Computed values

Task: estimate the DFT (LDA) result for SrPd2SnP (I4mm, tetragonal) ((001) in-plane biaxial strain of +1.2%).
Answer: density of states within about 0.2 eV of the Fermi level 0.431 states/eV per atom